Y2Sc3InN6 [Pm] / PET-MAD-S 1.6 (machine-learned potential) / bulk modulus K: 143 GPa
BiSnSbTe₄ [No. 160] / PBE+rVV10L / calculated direct gap E_g,dir: 0.233 eV
Mo₂S₂SeTe [No. 156], antimony on the selenium site (SbSe), substituted fraction x = 1/4 / MACE-MPA-0+D3(BJ) (machine-learned potential) / ΔE_sub: 1.6 eV
Al3InGa2Se4S2 [Cm] / PBE+D3(BJ) / D_calc: 4.076 g/cm3 / ⟨d_NN⟩: 2.415 angstrom / a-axis lattice constant: 19.35 angstrom / length of lattice vector b: 3.726 angstrom / lattice parameter c: 9.163 angstrom / β angle of the conventional unit cell: 118.1 degrees